Computed values

* gaseous Te(OH)(OEt)⁻, doublet, anion of: ethoxo(hydroxo)tellurium: ωB97X-D3(BJ) shortest center-to-ligand Te-O distance 2.137 angstrom, longest center-to-ligand Te–O distance 2.156 angstrom, θ_O-Te-O 168 deg